Simulation summary

| crystal | symmetry | case | theory | remark | result |
|---|---|---|---|---|---|
| amorphous Si3N4 with 4.3 NH2 and 4.3 NH per nm² | - | reaction N-H* + SiMe2(nOct)(NMe2) → N-SiMe2(nOct)* + HNMe2 (SiMe2(nOct)(NMe2) = (dimethylamino)dimethyl(octyl)silane), 2.33 nm² cell, gas at 10 Pa | transition-state theory on r2SCAN+rVV10 | this method missed its lab check on sticking probabilities; its edge-sharing tetrahedra may be unusually reactive; one patch of a glass that a learned potential made; the slab has a lower form | E<sub>a</sub>(from adsorbed state, 250 °C) in the Arrhenius rate law 1.51 eV; log10(A / s⁻¹) for the reaction from the adsorbed state at 250 °C 11.2; log10 k<sub>fwd</sub> (k<sub>fwd</sub> in s⁻¹, adsorbed reactant) at 250 °C -3.3; log10 of the back-reaction rate constant in s⁻¹ at 250 °C -5.3; log10 of the reaction probability per surface collision at 250 °C -14.0 |
| cubic AlSc | Pm-3m | H<sub>i</sub> migration | PBEsol on rescaled r2SCAN geometries | not checked against measurements | activation barrier for 3D migration neglecting zero-point vibrational energy 0.27 eV; 3D diffusion barrier with r2SCAN zero-point correction 0.30 eV |
| reaction chain-C6* → CCCCC* + C* on Ni-terminated δ-Ni2Si(100) (axes b < a < c) | - | chain-C6: a chain of bare carbon atoms | harmonic transition-state theory on r2SCAN+rVV10//rev-vdW-DF2 | the same calculation in rev-vdW-DF2 missed its lab check on barriers; the barrier may be too low, as DFT didn't follow the whole path | log₁₀ of the forward rate constant k<sub>f</sub> (s⁻¹) at 200 °C -3.6; log₁₀ of the forward rate constant k<sub>f</sub> (s⁻¹) at 300 °C -0.8; log₁₀ of the forward rate constant k<sub>f</sub> (s⁻¹) at 400 °C 1.2; log10(k<sub>rev</sub>/s⁻¹) at 300 °C, per site at unit coverages 6.3 |
| a-InZnO (In:Zn = 5:1) | - | In atom (bonded to 6 O; 3.28 Å from the defect) at interstitial H (charge -1; as H on metal; nearest metals In at 1.8 Å, In at 2.6 Å, In at 2.7 Å, In at 3.0 Å and In at 3.1 Å) | r²SCAN | not checked against measurements; a learned potential made the glass; usually not the lowest form at this charge; without the cell's charged background, about 0.2 eV higher per unit of positive charge; with the core hole its sign may differ | initial-state In 1s binding energy relative to the average for indium in the defect-free film -0.37 eV; In 1s BE shift (initial state only, same atom, defective minus pristine) 0.06 eV |
| 2H-MoSe<sub>2</sub> | - | Ge<sub>Se</sub> | HSE06 | - | q<sub>max</sub> (stable charge states) 0.00 e; q<sub>min</sub> (lowest stable charge state) -2 e |
| a-InGaO (In:Ga = 2:1) | - | 22 O atoms (those within 4 Å of the defect) at an O vacancy holding one H (charge +1; as H on metal; the missing O was bonded to 1 In and 2 Ga; nearest metals Ga at 2.1 Å, Ga at 2.5 Å, In at 3.1 Å, Ga at 3.2 Å and Ga at 3.6 Å) | r²SCAN | not checked against measurements; a learned potential made the glass; without the cell's charged background, about 0.2 eV higher per unit of positive charge | average defect-induced change in the initial-state O 1s binding energy of the same atoms 0.17 eV |
| cubic Rh | Fm-3m | in tension along [100], other stresses relaxed | r²SCAN | run without spin, though a magnetic state lies lower at the highest stress; past the first instability in r2SCAN | transverse strain ε<sub>⊥</sub> orthogonal to [010] and the load under an applied tensile strain of 27.5% -5.9 %; transverse strain ε<sub>⊥</sub> orthogonal to [010] and the load under an applied tensile strain of 30% -6.2 %; transverse strain ε<sub>⊥</sub> orthogonal to [010] and the load under an applied tensile strain of 32.5% -6.5 %; transverse strain ε<sub>⊥</sub> orthogonal to [010] and the load under an applied tensile strain of 35% -6.8 %; transverse strain ε<sub>⊥</sub> orthogonal to [010] and the load under an applied tensile strain of 37.5% -7.1 % |
| second transition state in the aqueous cleavage of the Si-Si bond of SiH(SiH3)2-SiH3 (a cluster model of silicon) by water | - | 3 further explicit waters, in pure water, direct path with no adduct; at this point: 2 H transfers | ωB97M-V/SMD//B3LYP-D4 | - | q<sub>IAO</sub>(central Si) 0.66 e; IAO atomic charge on the departing Si atom -0.08 e |
| polar dissociation of an isolated BHFCl molecule to BHCl⁺ and F⁻ by electron impact | - | - | B2GP-PLYP-D3(BJ)//ωB97X-D3(BJ) | not checked against measurements | thermodynamic threshold (T = 0 K) 11.33 eV |
| N on O's site in amorphous In-Zn oxide (In:Zn = 1:3) | - | at an O site originally bonded to Zn at 2.02 Å, In at 2.11 Å, In at 2.11 Å, In at 2.45 Å | HSE06 (relaxed in HSE06) | a learned potential made the glass; not checked against measurements, and a related check on crystals missed; one site in one model | effective two-electron correlation energy (U_eff) 0.21 eV |
| cubic AlNi | Pm-3m | vacancy-assisted W migration, on Ni's site, paired with a vacancy of Ni | r²SCAN | not checked against measurements; an upper bound; activation energies built on it missed their lab check | migration barrier in all three dimensions 2.79 eV; highest saddle-point energy for solute jumps, relative to the most stable solute–vacancy pair 2.76 eV |
| α-cristobalite SiO<sub>2</sub>(101) surface with 4.9 Si-CH<sub>3</sub> groups per nm² | - | surface Si atom (bonded to 3 O, and to O of the adsorbate; 2.3 Å below the adsorbate-free surface's top heavy atom) beside reacted atomic O (turned into CH3O (with CH3 from the slab, on Si)), coverage 0.61 per nm² | HSE06 ΔSCF on r2SCAN+rVV10 geometries | its lab check passed, but had no case like this; other products may be lower | Si 2p3/2 core ionization energy (relative to the vacuum level of the surface with no adsorbate, calibrated using one experimental peak) 107.52 eV; Si 2p3/2 binding energy shift relative to the substrate peak 0.06 eV |
| amorphous Ta<sub>2</sub>O<sub>5</sub> film surface with an areal OH density of 4.7/nm² | - | reaction [C4H9O3P]H* + MoCl5 → [C4H9O3P]MoCl4* + HCl at a full inhibitor layer of butylphosphonic acid (bound by BuPO3H2 + OH* → PC4H10O3* + H2O; 4.7 per nm²), less one molecule per cell,, 1.27 nm² cell | optB88-vdW//r2SCAN+rVV10 | not checked against measurements; a chelated product may be lower; one patch of a glass that a learned potential made; the reference layer relaxed to a lower form; the separated products may be too high; the slab has a lower form | ΔE<sub>rxn</sub> (separated reactants → separated products) -0.39 eV |
| Ta in place of one Pt atom 4.6 Å below the Pt(111) surface | - | - | rev-vdW-DF2 | - | signed vertical distance of Ta above the clean slab's top atoms -4.54 angstrom; Ta displacement from the ideal lattice site 0.03 angstrom; shortest d(Ta–Pt) 2.73 angstrom; Bader charge of the tantalum atom 1.72 e; largest shift in a host atom's position 0.04 angstrom |
| nitrogen-doped polar orthorhombic HfO<sub>2</sub> (space group Pca2_1), N on 6.25% of anion sites, compensating V_O on 3.12% of O sites | - | stress-free, Hf32O58N4 cell, uniform polarization reversal with oxygen crossing the cation planes, through Pbcm | PBEsol | not checked against measurements | switching barrier E<sub>b</sub> 191.0 meV per formula unit; energy offset of the reversed-polarization state from the starting state, without dopant migration 16.5 meV per formula unit; c-axis spontaneous polarization, half the polarization change on switching 76.2 μC cm⁻² |
| substrate-free Hf<sub>0.5</sub>Zr<sub>0.5</sub>O<sub>2</sub> film 6 cation layers thick, cut parallel to the (010) plane of the antipolar Pbca crystal | - | indexed on a 10.0 × 5.2 × 5.1 Å cell, Hf and Zr in alternate planes, at -1.5% biaxial strain, bare | r2SCAN+rVV10 | not checked against measurements; the k-mesh can miss a band edge | χ (from bulk CBM, face with higher E<sub>vac</sub>) 3.85 eV; bulk-referenced electron affinity (lower-vacuum-level side) 3.64 eV |